Computed values

Within r²SCAN+D3(BJ), Mg4TeSeCl4 in C2/m is found to have a mass density of 3.272 g/cm³, an average nearest-neighbor distance ⟨dNN⟩ of 2.580 Å, an a-axis lattice constant of 19.04 Å, a unit cell dimension b of 3.822 Å, a c of 6.627 Å and a cell angle beta (conventional cell) of 110.3 deg.
the Tl2ZnF4(001) surface in I4/mmm (20.7 Å thick film) was studied in r2SCAN, where its surface energy per unit area equals 0.11 J/m2.
Within r²SCAN+rVV10, a free-standing 2D crystal of Bi2Te3 in Pnma (number of layers: 1) is found to have a directional harmonic mean hole mass ⟨1/mh*⟩⁻¹ of 0.797 m0.
The (100) surface of Ba6CaMg in I4/mmm (12.7 Å film) was studied in HSE12s, where its workfunction equals 2.47 eV.
the PbS(11-20) surface in P63/mmc (10.2 Å thick film) was studied in HSE06, where its E_vac − E_CBM equals 4.23 eV. Measurements on PbS (Fm-3m) find an electron affinity of 4.6 eV (300 K).
the ordered Zr0.5Ti0.5C(11-20) surface in R-3m (4.8 Å thick film) was studied in PBEsol, where its workfunction equals 3.70 eV.
Within HSE06, carbon replacing nitrogen (C_N) (site 4 of 8) in ordered CrHf0.5Zr0.5N2 in R3m (C doping level: 4.17%) is found to have a total magnetic moment per cell of 28.39 μB and a highest spin moment of any atom of 2.570 μB.
The neutral nickel vacancy (V_Ni) (6-fold site) in HfNiAl in P-62m (simulation box of 27 atoms) was studied in r2SCAN, where its mean radial displacement of the defect's first coordination shell (positive outward) equals -0.186 Å and its largest displacement of a host atom equals 0.260 Å.